DFT results

r²SCAN+rVV10 predicts that SrNi$_{2}$Si (strontium nickel silicide) (Pmmn) has a second-largest principal plasma energy ħω_p as a fraction of the largest of 0.99, a solar absorptance of a flat surface of 44 % and a luminous transmittance in daylight (10 nm film) of 32.2 %.
phonons at Γ and the response to a field (r²SCAN+rVV10) gives Tl$_{2}$HfTe$_{3}$ (thallium hafnium telluride) (P2$_{1}$/m) a static dielectric constant used in AMSET of 28.1 and an effective polar-mode energy E$_{po}$ of 14 meV.